Formula & Space group & Case & Method & Remark & Result \\
\hline
amorphous In-Ga-Zn-O (In:Ga:Zn = 2:1:3) & - & Ga atom (bonded to 4 O; to 5 O without the defect; 3.84 Å from the defect) at an O vacancy (charge +2; the missing O was bonded to 3 In and 1 Zn; nearest metals In at 2.1 Å, In at 2.4 Å, In at 2.7 Å, Zn at 2.8 Å and Zn at 3.4 Å) & HSE06 on r²SCAN geometries & such values missed their lab check; a learned potential made the glass; includes a lasting rearrangement of the glass & ⁷¹Ga NMR quadrupolar coupling parameter C_Q 24.4 MHz \\
amorphous GaZnO_x (Ga/Zn = 1/1) & - & O atom (bonded to 1 Ga and 3 Zn; 2.93 Å from the defect) at an O vacancy holding one H (charge +1; as H on metal; the missing O was bonded to 1 Ga and 3 Zn; nearest metals Ga at 1.9 Å, Zn at 2.1 Å, Zn at 2.7 Å, Ga at 2.8 Å and Zn at 3.1 Å) & HSE06 on r²SCAN geometries & such values missed their lab check; a learned potential made the glass & ¹⁷O quadrupole coupling constant (C_Q) 3.56 MHz \\
reaction CH$_3$NCH* → CH$_3$N* + CH* on Al/Cu-terminated θ-CuAl$_2$(101) & - & - & rev-vdW-DF2 & a lower path, on which other bonds change too, may exist & length of the breaking C-N bond in the transition state 1.93 Å; magnitude of the imaginary frequency at the transition state in the rigid-slab approximation 343 1/cm; net atomic Bader charges summed over the adsorbate in the transition state -2.21 e; ZPE correction to the forward barrier -0.09 eV \\
Mo(110)-(2×1)-O with O in threefold hollows at half-monolayer coverage & - & band of the antisymmetric C-H stretch of CH3 bonded to Si (6 modes per cell) at the reacting site after the step SiMe3(NMe2) → SiMe3* + NMe2*, cell area 1.1 nm² & PBEsol & the product may have lower forms & mean length of the bonds involved in the stretch 1.103 Å \\
MoN & Pnma & Cl trapped at a vacancy of N, Cl next to 6 Mo and 7 N, including the vacancy's formation, Cl taken from Cl2 gas, removed N referred to the pure element & r²SCAN+rVV10 on rescaled r²SCAN geometries & not checked against measurements; the defect's cell may have distorted, which slightly raises its energy & energy of solution ΔE$_{sol}$ (ZPE not included) 3.67 eV; impurity solution energy after r2SCAN zero-point correction 3.73 eV \\
Si$_{0.5}$Ge$_{0.5}$(100) with OH and H coadsorbed at the Si and Ge sites, respectively, of every dimer, on alternate sides of the row & - & surface O atom (bonded to Si, and to W of the adsorbate; 0.1 Å below the adsorbate-free surface's top heavy atom) beside the adsorbed product of the step O-H* + WF6 → O-WF5* + HF, adsorption density 0.82 nm⁻² & PBEsol ΔSCF on r²SCAN+rVV10 geometries & its lab check passed, but had no case like this; one random arrangement of the alloy; the product may have lower forms; less sure, as electrons probably drifted into a level that the hole pulls down & BE(O 1s) relative to E$_{vac}$ of the surface prior to adsorption (single-line experimental calibration) 536.45 eV \\
amorphous GaZnO_x (Ga/Zn = 5/1) & - & O atom (bonded to 3 Ga; 2.61 Å from the defect) at an O vacancy with two H 2.7 and 4.2 Å away (charge +2; as one H on metal and a hydroxyl; the missing O was bonded to 3 Ga; the metals nearest to the vacant site are Ga at 2.0 Å, Ga at 2.1 Å, Ga at 2.4 Å, Ga at 2.8 Å and Ga at 3.4 Å) & HSE06 on r²SCAN geometries & such values missed their lab check; a learned potential made the glass & ¹⁷O quadrupole coupling constant (C_Q) 4.77 MHz \\
Si–O bond cleavage in Si(OH)$_3$-OH by F⁻ in aqueous solution & - & no extra explicit waters, [etchant] = 1 mol/L, by an associative mechanism & ωB97M-V/SMD//B3LYP-D4 & this method missed its lab check; with so few waters the barrier may be far off & free energy of activation ΔG$_{act}$ (25 °C, max. rise from reactants or any prior minimum) 62.1 kJ/mol; log10 k (Eyring, per bond, k in s⁻¹, 25 °C, 1 M etchant) 1.9 \\
monoclinic HfO2 & P21/c & In on Hf's site next to interstitial H, net spin 1 μB at charge -1 and 0 μB at charge -2, in a metastable form at charge -2 & HSE06 & one charge is never the lowest (negative U); a lower electronic state was found; the pair isn't bound at some charges; one charge would lose its carrier to a band; such values missed their lab check & relaxation energy in charge state -1, from the equilibrium geometry of charge state -2 0.79 eV; Huang–Rhys factor in charge state -1, starting from the geometry of charge state -2 22; effective vibrational energy ħΩ of the charge -1 state along the -1/-2 configuration coordinate 28 meV; relaxation energy in charge state -2, from the equilibrium geometry of charge state -1 0.57 eV; Huang–Rhys factor in charge state -2, starting from the geometry of charge state -1 14; effective vibrational energy ħΩ of the charge -2 state along the -1/-2 configuration coordinate 27 meV \\
NbB$_2$ & No. 191 & Rh$_{i}$ diffusion & r2SCAN & - & μ(Rh) in the lowest-energy state 0 μB; relaxation volume in the lowest-energy state 23.0 Å³; minimum Rh-B distance in the ground state 1.99 Å \\
amorphous In-Ga-Zn-O (In:Ga:Zn = 1:4:1) & - & O atom (neighbours Ga at 1.84 Å (which has 4 O), In at 2.03 Å (5 O), Zn at 2.07 Å (5 O)), undefected host, quenched structure no. 1, broadening width 1 eV, energies corrected to reproduce the experimental peak in ZnO & LAK with a full core hole on r²SCAN geometries & not checked against measurements; a learned potential made the glass & peak absorption cross section at the oxygen K edge (1st peak out of 3) 0.94 Mb; O K-edge absorption cross section at the 2nd of 3 peaks 0.74 Mb; oxygen K-edge X-ray absorption cross section at peak 3 of 3 0.75 Mb \\
C & Fd-3m & Co on C's site, net spin 2 μB at charge -1 and 3 μB at charge -2 & HISS & such barriers missed their lab check, and real ones can be far lower & ΔE$_b$ for electron capture, q = -1 (classical, from potential energy curves along the configuration coordinate) 0.96 eV; Marcus barrier for electron capture in charge state -1 0.94 eV \\